When an atomically thin sheet of HfZr2NbS8 in C2/m (1L) is calculated with DFT (r2SCAN), the E_vac − E_F is 5.51 eV.
When MgCo2As2 in Fmmm is calculated with DFT (PBEsol), the volume is 14.8 Å³/atom.
When a sheet of HfPt2Se3Te3 in Cm (1 layer) is calculated with rVV10 (remark: doubtful), the electron affinity χ is 4.65 eV.
We ran HISS on the (0001) surface of VPd3 in P63/mmc (4.4 Å film) (remark: doubtful) and found that its E_vac − E_F is 4.80 eV.
When K2PdS2 in Cmc21 is calculated with hybrid DFT (HSE06), the cell length a is 3.621 Å, the unit-cell parameter b is 11.62 Å and the c-axis lattice parameter is 11.93 Å.
We ran hybrid DFT (HSE06) on ZrTa3Pt2Ge4 in Cm and found that its volume is 16.7 Å³/atom.
When Sr4IrO6 in R-3c is calculated with DFT (LDA), the calculated max. energy gap near E_F is 2.135 eV and the calculated HOMO-LUMO gap is 0.000 eV.
We ran DFT (PBEsol) on a film with its surfaces parallel to the (110) planes of Cs2NaTiCl6 (t ≈ 11 Å, outermost Cl atoms replaced with I) and found that its E_vac − E_F is 4.14 eV.
When the NaPSe3(010) surface in C2/m (11.5 Å thick film) is calculated with SevenNet-0 (machine-learned potential), the E_surf is 0.08 J/m2.
We ran WC on BaCuO4 in P-1 and found that its softest optical mode frequency at q = 0 (negative if unstable) is 86.68 cm-1.
When the point defect P(Se) in InAlSe2 in I4/mcm (1 out of 16) is calculated with PET-OMat-S (machine-learned potential), the substitution energy is 1.36 eV.
We ran HISS on the Cs2SrZn2S4(010) surface in C2/m (4.1 Å thick film) and found that its VBM depth below vacuum is 4.71 eV.
We ran DFT (PBEsol) on the MnCu3Al6(11-20) surface in P3m1 (8.2 Å thick film) (remark: doubtful) and found that its spin polarization around the Fermi energy is -36.74 %.
When Rh3Pb2S2 in R-3m is calculated with DFT (PBEsol), the average DOS within approximately ±0.4 eV of the Fermi level is 0.501 states/eV per atom.
When the neutral point defect V(Y) (20-fold site) in Y3Ir7B2 in C2/m (36 atoms/cell) is calculated with hybrid DFT (HSE06), the average DOS within approximately ±0.4 eV of the Fermi level is 0.590 states/eV per atom.
When the Cd5ZnS2Se4(10-10) surface in P31m (18.9 Å thick film) is calculated with hybrid DFT (HSE06), the calculated energy band gap is 2.19 eV.
When a neutral Ga-on-Ir antisite in IrZnGa4 in I4/mcm (24-atom cell) is calculated with HISS, the average DOS within approximately ±0.4 eV of the Fermi level is 0.318 states/eV per atom.
We ran WC on the neutral point defect V(Sr) in SrAg2InGa in Imm2 (25-atom host supercell, chemical potentials taken from the elemental phases) (remark: doubtful: it includes the strain energy of another functional's geometry) and found that its formation enthalpy is 3.60 eV.
When the YbPb(101) surface in P4/mmm (8.3 Å thick film) is calculated with DFT (r2SCAN) (remark: doubtful), the mean nearest-neighbour (NN) spacing is 3.334 Å and the minimum interatomic distance is 3.324 Å.
When Ga substituting for Al in Rh3CuAl2 in P4/mmm (1 in 8) is calculated with r2SCAN+SOC (remark: doubtful: it includes the strain energy of another functional's geometry), the substitution energy is 0.81 eV.
We ran r2SCAN+rVV10 on the point defect Zn(Ga) (site 2 of 3) in Y2Pt3PdGa4 in C222 (1 out of 12) and found that its average DOS within approximately ±0.4 eV of the Fermi level is 0.501 states/eV per atom.
We ran DFT (PBEsol) on PdCu6Zn in P-6m2 and found that its average DOS within approximately ±0.4 eV of the Fermi level is 0.332 states/eV per atom.
When the Ba2NiF6(0001) surface in P-3m1 (9.0 Å thick film) is calculated with SOGGA, the net magnetization is 0.22 μ_B/atom.
When TiIrCo in P63/mmc is calculated with DFT (r2SCAN), the volume is 13.0 Å³/atom.